Calculated properties

LDA gives cadmium metagermanate (CdGeO3) (R-3) (on the lattice of MnGeO3) a calculated bandgap of 2.23 eV.

PBE+D3(BJ) gives 8H-zinc(II) sulfide a calculated bandgap of 2.01 eV. Experiment gives it a band gap of 3.83 eV (8H).

HSE06@PBE predicts that CdBiS2Cl (Pnma) has a calculated bandgap of 2.89 eV.

PBEsol gives LuScAl2O6 (P4/mmm) (at 2.5 GPa) a calculated bandgap of 1.77 eV.

PBEsol gives ordered Ga0.75Al0.25P0.75As0.25 (R3m) (+3% biaxial strain in the (0001) plane, other dimensions held) a calculated bandgap of 0.88 eV.

PBE predicts that ordered In0.25Ga0.75Te0.25Se0.75 (P3m1) (at 6 GPa) has a calculated bandgap of 0.00 eV.

HSE06 gives Hg2MgS2Se (I-4m2) a calculated bandgap of 1.17 eV.

PBE gives a sheet of ordered Ga2S0.5SeTe1.5 a calculated bandgap of 0.18 eV.